First-principles data

Q: What does r2SCAN give for Al (space group Fm-3m) (pulled along [111] under a steady isostatic pressure of 4 GPa, otherwise free to deform, stress and strain zeroed after pressurization)?
A: The interatomic distance for the most elongated Al–Al neighbor pair under 0% tensile strain is 2.783 angstrom, the interatomic distance for the most elongated Al–Al neighbor pair under 1% tensile strain is 2.800 angstrom, the interatomic distance for the most elongated Al–Al neighbor pair under 2.5% tensile strain is 2.824 angstrom, the interatomic distance for the most elongated Al–Al neighbor pair under 5% tensile strain is 2.867 angstrom, the interatomic distance for the most elongated Al–Al neighbor pair under 7.5% tensile strain is 2.910 angstrom and the interatomic distance for the most elongated Al–Al neighbor pair under 10% tensile strain is 2.955 angstrom.

Task: estimate the ωB97M-V//ωB97X-D3(BJ) result for gaseous RhF4 (name: rhodium tetrafluoride).
Answer: ΔE for anion relaxation from the neutral equilibrium structure -0.32 eV

Q: What does HSE06 give for the nitrogen–vacancy complex (N_O–v_In) in InGaZnO4 (space group P2/m) (cation-ordered structure, lowest-energy configuration for each charge state) (remark: not checked against measurements)?
A: The relaxation volume of the defect with charge +1, electron chemical potential at the VBM is 7.5 Å3 and the relaxation volume at charge +1, Fermi level at the bottom of the conduction band is 11.2 Å3.

Task: estimate the transition-state theory on ωB97M-V//r2SCAN+rVV10 result for the reaction O-H* + BCl3 → O-BCl2* + HCl (first ligand exchange) on amorphous SiO2 surface with an OH density of 4.1 nm⁻² (1.45 nm² slab cell) (remark: r2SCAN+rVV10 missed its lab check on barriers; one patch of a glass that a learned potential made).
Answer: log10 of the rate in s⁻¹ per unoccupied site for gas-phase reactant at 1 Torr crossing the barrier at 400 °C 4.2, log₁₀ of the first-order rate constant for reaction from the adsorbed state, in s⁻¹, at 100 °C 8.3, log₁₀ of the first-order rate constant for reaction from the adsorbed state, in s⁻¹, at 200 °C 9.3, log₁₀ of the first-order rate constant for reaction from the adsorbed state, in s⁻¹, at 300 °C 9.9 and log₁₀ of the first-order rate constant for reaction from the adsorbed state, in s⁻¹, at 400 °C 10.4

Task: estimate the HSE06 result for the hydrogen–nitrogen complex (H_i–N_i) in monoclinic HfO2 (total magnetic moment 1 μB for q = +1 and 0 μB for q = 0, metastable configuration at q = +1) (remark: one charge is never the lowest (negative U); such barriers missed their lab check, and real ones can be far lower).
Answer: classical electron capture barrier at charge +1 from the configuration coordinate diagram 2.26 eV and nonradiative electron capture barrier in the Marcus approximation, charge state +1 before capture 1.20 eV

Q: What does HSE06-D3//r2SCAN+rVV10 give for β-Si3N4(10-10) with 4.5 NH2 and 4.5 NH per nm² and atomic O adsorbed (areal density of adsorbates: 0.76 nm⁻²) (remark: not checked against measurements; at best metastable, as a reacted form is lower in r2SCAN+rVV10; a bond of the surface opens)?
A: The ΔE_ads (negative means binding) is -2.61 eV and the adsorption energy relative to ½ O2 is 0.10 eV.

Q: What does DD-PBE0 give for N on O's site in amorphous In-Ga-Zn oxide (In:Ga:Zn = 4:2:3) (at an O site originally bonded to Ga at 1.80 Å, Zn at 1.89 Å, In at 2.14 Å, Fermi level at the conduction band minimum, against ½N2 and ½O2) (remark: a learned potential made the glass; not checked against measurements, and a related check on crystals missed; one site in one model)?
A: The E_form, charge state +1 is 6.04 eV and the E_form, charge state -1 is 3.49 eV.

Q: What does r2SCAN-D4//ωB97X-D3(BJ) give for the gas-phase ion-pair formation e⁻ + InMe(OEt) → In(OEt)⁺ + CH3⁻ + e⁻ (remark: not checked against measurements)?
A: The thermochemical threshold at 0 K is 8.90 eV.

Task: estimate the LDA result for the Ruddlesden-Popper form of Ba2ZrO4 ((001)-oriented film under 0% biaxial strain, space group P42/ncm, axes of the ideal Ruddlesden-Popper cell with a ≤ b, single domain, 0 K, constant strain) (remark: not checked against measurements; functionals give different space groups).
Answer: directionally averaged static relative permittivity εr 36.2, out-of-plane static dielectric constant 19.8, εs along a 44.4, static dielectric tensor component εbb 44.4 and static relative permittivity along the c axis 19.8

Q: What does G0W0 from r2SCAN + r2SCAN relaxation energies give for As on N's site in wurtzite GaN (space group P63mc) (remark: the host's gap may be too narrow; not converged with the cell's size; not checked against measurements)?
A: The (1+/0) charge transition level above the VBM is 0.68 eV.
Measurements on GaN (P63mc) find a defect level above the valence band of 0.6 eV (for As, donor-like state, approximate value).

Q: What does B2GP-PLYP-D3(BJ)//ωB97X-D3(BJ) give for the reaction InCl3(CO)(g) + e⁻ → InCl3⁻(g) + CO⁺(g) + e⁻ (remark: not checked against measurements)?
A: The thermochemical threshold at 0 K is 11.97 eV.

Task: estimate the ωB97M-V result for the gas-phase reaction BHBr2 → BBr + HBr (remark: this method missed its lab check on main-group barriers).
Answer: Eyring activation enthalpy at 298 K (single step) 339.2 kJ/mol and entropy change on activation at 298 K and 1 bar, one step 15 J/(mol K)

Q: What does r2SCAN on HSE06 geometries give for an oxygen divacancy (v_O–v_O) in zircon-type HfSiO4 (charge -1, spin 1/2, about C1 symmetry, nucleus: O with 1 Si at 1.70 Å and 2 Hf at 2.08 to 2.22 Å, 4.08 Å from the atom with the most spin) (remark: this charge is never the stable one; in a test radical the isotropic part was over 25% off the all-electron value)?
A: The ¹⁷O hyperfine coupling (Axx + Ayy + Azz)/3 is -16.2 MHz and the A_dip(¹⁷O) (A∥ = A_iso + 2A_dip) is -2.07 MHz.

Q: What does r2SCAN give for interstitial H near the interface of SiO2 on 4H-SiC(1-100) (5.6 Å into the amorphous SiO2 from interface 2, bonded to 1 O at charge +1, bonded to 1 Si at charge -1, Fermi level at the VBM of 4H-SiC, against H2 molecules) (remark: one site in one model; not checked against measurements)?
A: The E_form(q = +1) is -0.15 eV and the E_form(q = -1) is 3.24 eV.

Q: What does rev-vdW-DF2//r2SCAN+rVV10 give for the reaction OH(surface) + HCl(g) → Cl(surface) + H2O(g) on hydroxyl-covered β-Ga2O3(010) (5.8 bridging and 5.8 terminal OH/nm²) after OH-to-Cl ligand exchange at 2.9 sites/nm² (lateral cell area of 1.37 nm²) (remark: not checked against measurements)?
A: The average reaction energy from zero to this coverage is -0.54 eV and the ΔEr averaged over the coverage interval starting at 0.7 nm⁻² and ending at this coverage is -0.54 eV.

Task: estimate the one-shot HSE06 on r2SCAN+rVV10 orbitals and geometries result for a freestanding (001)-oriented monoclinic Hf0.5Zr0.5O2 (P21/c) thin film with a thickness of 4 cation layers (clean surfaces, Hf and Zr occupying alternate lattice planes) (remark: not checked against measurements; the k-mesh can miss a band edge).
Answer: electron affinity Eea of the termination with the higher vacuum energy, using the bulk conduction band edge 2.97 eV and χ (bulk CBM, lower-E_vac side) 2.92 eV

Q: What does PBEsol give for Au on Si's site in 4H-SiC (space group P63mc) (4H polytype, hexagonal (h) Si site, neutral, 3 unpaired electrons) (remark: from a small supercell, whose images affect the defect strongly)?
A: The separation between the gold atom and each of its 3 nearest carbon atoms is 2.10 angstrom, the Au–C stretching force constant for the 3 nearest C neighbors is 7.5 eV/Å², the distance between Au and its 4th closest C neighbour is 2.12 angstrom and the spring constant along the line from gold to the 4th closest carbon atom is 6.9 eV/Å².

Task: estimate the r2SCAN+rVV10 result for a single Ru adatom on Mo(110) with Sn in a quarter of its top layer (remark: the added element's arrangement is assumed).
Answer: adatom–Mo bond length (shortest) at the lowest-barrier diffusion transition state 2.16 angstrom, height above the topmost atom of the clean surface at the saddle point of the lowest-barrier hop 1.38 angstrom, Bader partial charge at the lowest-barrier hop's transition state -0.40 e and magnitude of the adatom's Hirshfeld spin moment at the transition state of the lowest-barrier hop 0.00 μ_B

Task: estimate the PBEsol result for Cl-segregated Mo(001)/TiN(001) coincidence interface (1 solute per 0.79 nm², 8:9 surface unit cell match, twist angle 45°, TiN strain -0.7% and -0.7%) (remark: not checked against measurements; an idealized interface, with no sites tried inside the TiN).
Answer: impurity segregation energy from substitutional solution in bulk molybdenum, energetically most favourable site (negative if bound) -2.78 eV

Q: What does DD-PBE0 give for F at an interstitial site in a-In2O3 (site occupied as fluoride at defect charge -1, F shared by two In cations 2.11 and 2.28 Å away, electron chemical potential at the CBM, ½F2 reference state) (remark: a learned potential made the glass; not checked against measurements; one site in one model)?
A: The E_form, charge state -1 is -2.56 eV.

Task: estimate the r2SCAN result for an O atom (bonded to 1 In, 1 Ga and 2 Zn; 3.01 Å from the defect) at an O vacancy holding one H (charge -1; as H on metal; the missing O was bonded to 2 In and 2 Zn; nearest metals In at 1.3 Å, In at 1.7 Å, In at 2.8 Å, Zn at 3.8 Å and Ga at 3.8 Å) in amorphous In-Ga-Zn oxide (In:Ga:Zn = 3:1:2) (remark: such values missed their lab check; a learned potential made the glass; metals trap two of the electrons, and in HSE06 such forms are almost never as stable as charge +1).
Answer: electric quadrupole coupling constant C_Q of the O-17 nucleus -2.72 MHz and asymmetry parameter η of the electric field gradient tensor 0.45

Task: estimate the r2SCAN+rVV10 on r2SCAN geometries result for the recoil ejection of F from the surface of Si(111), with one Cl on each top Si atom, then modified (Cl replaced by F: 5.2 per nm²) (kick along the outward normal to the F atom, which has 1 F-Si bond to the surface and lies 0.45 Å below the highest atom, 1.15 nm² cell at 0 K) (remark: the same calculation in r2SCAN missed its lab check on differences between elements' cohesive energies).
Answer: ΔE for removal of neutral F to infinity (all atoms frozen) 5.78 eV

Q: What does HSE06 on r2SCAN geometries give for an O atom (bonded to 2 In and 2 Ga; 3.61 Å from the defect) at interstitial H (charge -1; as a hydroxyl; nearest metals Ga at 2.3 Å, In at 2.6 Å, Ga at 2.7 Å, In at 3.0 Å and Ga at 3.5 Å) in amorphous In-Ga oxide (In:Ga = 2:1) (remark: such values missed their lab check; a learned potential made the glass; it may ionize in a larger cell; metals trap two of the electrons, and in HSE06 such forms are almost never as stable as charge +1; includes a lasting rearrangement of the glass)?
A: The electric quadrupole coupling constant C_Q of the O-17 nucleus is -3.75 MHz.

Task: estimate the r2SCAN + spin-orbit coupling result for CsRh2As2 (space group I4/mmm) (structure optimized with r2SCAN).
Answer: ρ₀λ product along a (constant mean free path approximation) 19.4 ×10⁻¹⁶ Ω m², ρλ along the c axis at constant λ 179 ×10⁻¹⁶ Ω m² and ρλ (constant λ, from direction-averaged σ) 27.5 ×10⁻¹⁶ Ω m²